DFT results

Task: estimate the r2SCAN+rVV10 result for an O vacancy near the interface of amorphous HfO2 on amorphous Al2O3 (1.9 Å into the amorphous HfO2 from interface 1, total charge 0, reaction: the O vacancy + H2 → 2 H on its cations) (remark: one path at one site in one model; not checked against measurements).
Answer: EIS relative to neutral site + H2(g) -0.01 eV, energy of the transition state with respect to the neutral site plus free H2 0.10 eV and FS energy referenced to the separated reactants, neutral site and gas-phase H2 -1.29 eV